DFT results

Calculations on the intrinsic-type stacking fault on the (111) plane of SiC (F-43m) (under 3% compressive strain along the plane's normal, counting the work against that constant stress) with DFT-r2SCAN yield an expansion normal to the fault plane of 0.015 Å and a −eΔφ across the fault, going toward the cation face (φ = electrostatic potential) of 0.341 eV. Calculations on the intrinsic-type stacking fault on the (111) plane of AlAs (F-43m) (in a short supercell) with DFT-r2SCAN yield an expansion normal to the fault plane of 0.022 Å.